First-principles data

According to r²SCAN+rVV10, SiMe2(NMe2)2 adsorbed on bare Ru(0001) (molecular adsorbate, areal density 0.99 nm⁻²) has a shortest adsorbate–surface N–Ru distance of 2.31 Å, a largest Si-N bond length change upon adsorption of 0.073 Å, a largest C-N bond length change upon adsorption of 0.040 Å and a largest Si-C bond length change upon adsorption of -0.017 Å.